First-principles data

We ran r2SCAN meta-GGA on Mo3Al4Ge2 [C2] and found that its bulk modulus is 169 GPa.

We ran r2SCAN meta-GGA on ZnNi2SbO6 [R3] and found that its bulk modulus is 186 GPa.

We ran r2SCAN meta-GGA on MgZn15Si8O40 [P1] and found that its bulk modulus is 101 GPa.

When Fe4Zn5 [I4/mmm] is calculated with r2SCAN meta-GGA, the bulk modulus is 126 GPa.

We ran r2SCAN meta-GGA on Sc2Mo [P4/nmm] and found that its bulk modulus is 81 GPa.

We ran r2SCAN meta-GGA on MnFe4B2P [I4/mcm] and found that its bulk modulus is 191 GPa.

We ran r2SCAN meta-GGA on Cu3SbSe4 [Pmn21] and found that its bulk modulus is 65 GPa.

When Sr23PbNb4O32 [Cm] is calculated with r2SCAN meta-GGA, the bulk modulus is 90 GPa.

When Sb2AsSe2 [C2/m] is calculated with r2SCAN meta-GGA, the bulk modulus is 25 GPa.

When Sc2TeS2 [Immm] is calculated with r2SCAN meta-GGA, the bulk modulus is 55 GPa.

When ilmenite-type manganese metagermanate is calculated with r²SCAN+U, the bulk modulus is 184 GPa.

We ran r²SCAN+U on Zn2V4O9 [C2/c] and found that its bulk modulus is 102 GPa.

When ZrTi2O6 [C2/m] is calculated with r2SCAN meta-GGA, the bulk modulus is 168 GPa.

We ran r2SCAN meta-GGA on Ru5Rh3 [Pmm2] and found that its bulk modulus is 317 GPa.

We ran r2SCAN meta-GGA on pyrochlore dysprosium stannate and found that its bulk modulus is 190 GPa.

We ran r²SCAN+rVV10 on Rh4GeSb3 [Pm] and found that its bulk modulus is 160 GPa.